Within GGA-PBEsol, monoclinic AlRu7 (space group P2/m, #10) is found to have a density of states within about 0.2 eV of the Fermi level of 1.016 states/eV per atom.
Within r2SCAN50, rhombohedral Ba2BrKO6 (space group R-3, #148) (with the lattice vectors of KBa2O6I) is found to have a theoretical band gap of 6.79 eV.
Eu2PtCuAl4 (space group Amm2) was studied in HSEsol, where its theoretical band gap equals 0.00 eV.
orthorhombic NbTa6W5 (space group Immm, #71) ((001) biaxial strain, ε_∥ = -1.5%, ε_⊥ = 0) was studied in HSE06 hybrid DFT, where its density of states within about 0.4 eV of the Fermi level equals 0.699 states/eV per atom, its energy relative to the unstrained cell equals 13.93 meV/atom and its mean in-plane stress, positive in tension equals -9.216 GPa.
Zr2SnSiO8 (space group Imm2) (on the lattice of Ge2SnSiO8) was studied in r2SCAN meta-GGA, where its hole mass (harmonic mean over directions) equals 1.543 m_e.
tetragonal Hf2Se8SiZr (space group P-42m, #111) was studied in SevenNet-0 (machine-learned potential), where its formation energy equals -0.93 eV/atom.
rhombohedral Cd3Se2Te3Zn2 (space group R3m, #160) was studied in Stillinger-Weber (force field), where its bulk modulus equals 51 GPa.
Within HSE06 hybrid DFT, WC-type TeZr (uniaxial [11-20] strain of +1.2%) is found to have a theoretical band gap of 0.00 eV.